Computed values

| Crystal | Symmetry | System | Functional | Remark | Result |
|---|---|---|---|---|---|
| InAl3N3P | Pm, monoclinic | - | DFT-r2SCAN | - | minimum first-shell distance around P 2.256 Å; distance from phosphorus to the furthest atom in its first coordination sphere 2.339 Å |
| VFe3 | Pm-3m, cubic | +1% uniaxial strain along [111] | SCAN | doubtful | electronic DOS in a window of about ±0.2 eV centered on the Fermi energy 0.798 states/eV per atom; average electron speed at the Fermi level 2.548 10⁵ m/s; spin polarization ratio near the Fermi energy -92.36 %; largest local magnetic moment (spin contribution) 2.317 μB; E_strained − E_unstrained -2.746 meV per atom; axial stress under uniaxial loading (tensile positive) -4.068 GPa |
| MnGa | Cmcm, orthorhombic | +3.6% shear strain between [100] and [010] | HISS | - | lowest zone-centre optic mode frequency (negative when imaginary) 78.23 cm^-1 |
| TaCu3 | P-6m2, hexagonal | - | MACE-MPA-0 (machine-learned potential) | - | bulk modulus K 116 GPa |
| K2SrCdBiSb | I212121, orthorhombic | - | SevenNet-l3i5 (machine-learned potential) | - | lowest zone-centre optic mode frequency (negative when imaginary) 32.36 cm^-1 |
| AlIn2Se2O2 | C2/m, monoclinic | - | DFT-r2SCAN | - | V/N 18 Å3/atom |
| HfSH2 | R3m, rhombohedral | - | PET-OMAD-S (machine-learned potential) | - | V/N 11 Å3/atom |
| In3GaAl3As7 | R3m, rhombohedral | - | DFT-PBEsol | - | V/N 25 Å3/atom |
| MgZn5O6 | P-3m1, trigonal | +1% uniaxial strain along [0001] | DFT-r2SCAN | - | average lateral strain -0.263 % |
| LiGeP | P3m1 | - | PET-MAD-S 1.6+D3(BJ) (machine-learned potential) | - | V/N 18 Å3/atom |
| rock-salt InN | Fm-3m, cubic | - | optB88-vdW | - | electronic DOS in a window of about ±0.2 eV centered on the Fermi energy 0.158 states/eV per atom; average electron speed at the Fermi level 2.732 10⁵ m/s |
| Ru4AlSn3 | Im-3m, cubic | - | rMS-RPBEl | doubtful: it includes the strain energy of another functional's geometry | enthalpy of formation -0.3 eV/atom |